Calculated properties

| compound | system | functional | remark | result |
|---|---|---|---|---|
| NH2 adsorbed on bare Ru(10-10) | coverage 1.09 per nm², intact | r2SCAN+rVV10 | - | adsorbate net charge from Bader analysis -0.35 e; ΔΦ_ads -0.41 eV; unsigned net spin moment of the adsorbate by Hirshfeld population analysis 0.00 μB |
| Al(N(CH3)2)Cl adsorbed on Al/Cu-terminated θ-CuAl2(101) | - | rev-vdW-DF2 | - | q_ads (Bader) -0.05 e; ΔΦ_ads at an area of 1.41 nm² per adsorbate -0.17 eV; harmonic ν_max of the adsorbate 3001 1/cm |
| SiH3Cl adsorbed on Co/Si-terminated CoSi(100) precovered with 3.2 Me-amd per nm² | 1.56 nm² cell, Me-amd: N,N'-dimethylacetamidinate | rev-vdW-DF2 | the surface itself rearranges; the layer rearranges into a higher form than its reference, and a lower one may exist; it may split as it lands; the layer has a lower arrangement that the search missed | q_ads (Bader) -0.27 e; work-function difference between the surface with and without the adsorbate 0.40 eV; harmonic ν_max of the adsorbate 2143 1/cm |
| bare m-HfO2(001) with adsorbed CO2 | not dissociated, surface concentration 0.95E14 cm-2 | r2SCAN+rVV10 | the surface is metastable, as it has a lower form | adsorbate net charge from Bader analysis -0.22 e; shift in the local vacuum level above the surface upon adsorption 0.12 eV |